DFT results

Formula	Space group	Case	Method	Remark	Impurity–vacancy binding energy (positive if attractive) [eV]
Al3Sc	Pm-3m	Hf migration by the vacancy mechanism, starting from Hf on Al's site and a vacancy of Al, whose lowest pair has Hf moved to Sc's site	PBEsol on r2SCAN geometries	not checked against measurements; the host rearranges differently round the pair and the lone vacancy	0.30
NbC	Fm-3m, no. 225	rhenium diffusion by exchange with a vacancy, Nb-site substitutional–vacancy pair, vacancy also on the Nb site	RPBE on r2SCAN geometries	not checked against measurements; the ideal crystal is unstable in this method	0.30
AlOs	Pm-3m, no. 221	tungsten diffusion by exchange with a vacancy, from substitutional W on the Os sublattice plus an Os vacancy, the most stable pair having W on an Al site	PBEsol on r2SCAN geometries	not checked against measurements; may not be converged with the cell's size; the host rearranges differently round the pair and the lone vacancy	0.84
MoC	P-6m2, no. 187	potassium diffusion by exchange with a vacancy, Mo-site substitutional–vacancy pair, vacancy also on the Mo site	optB86b-vdW on r2SCAN geometries	not checked against measurements; the host rearranges differently round the pair and the lone vacancy	3.05
MoSi₂	I4/mmm, no. 139	rhenium diffusion by exchange with a vacancy, Mo-site substitutional–vacancy pair, vacancy also on the Mo site	DFT (r2SCAN)	not checked against measurements; may not be converged with the cell's size; a structure wasn't relaxed in its final electronic state	0.15
NiSi	Pnma	Sc migration by the vacancy mechanism, on Ni's site, paired with a vacancy of Ni, axes b < a < c	DFT (r2SCAN)	not checked against measurements; the host rearranges differently round the pair and the lone vacancy; in the lowest pair an atom of Si has filled the Ni vacancy and left its own site empty	1.15
AlNi	Pm-3m, no. 221	chromium diffusion by exchange with a vacancy, Al-site substitutional–vacancy pair, vacancy also on the Al site	DFT (r2SCAN)	not checked against measurements; in the lowest pair an atom of Ni has filled the Al vacancy and left its own site empty	0.06
Ni₂Si	Pnma, no. 62	vanadium diffusion by exchange with a vacancy, Ni-substitutional, in a pair with V_Ni, axes chosen so that c > a > b	RPBE on r2SCAN geometries	not checked against measurements	0.14
RhSi	Pnma, no. 62	titanium diffusion by exchange with a vacancy, Rh-substitutional, in a pair with V_Rh, axes chosen so that c > a > b	DFT (r2SCAN)	not checked against measurements	0.31
AlRh	Pm-3m, no. 221	palladium diffusion by exchange with a vacancy, Rh-site substitutional–vacancy pair, vacancy also on the Rh site	optB86b-vdW on r2SCAN geometries	not checked against measurements	0.14
Ti₂CN	I4₁/amd, no. 141	beryllium diffusion by exchange with a vacancy, ordered alloy, substitutional on the Ti site, paired with a Ti vacancy	PBEsol on r2SCAN geometries	not checked against measurements	-0.01
TaN	P-62m, no. 189	iron diffusion by exchange with a vacancy, Ta-site substitutional–vacancy pair, vacancy also on the Ta site	optB86b-vdW on r2SCAN geometries	not checked against measurements; may not be converged with the cell's size	-0.23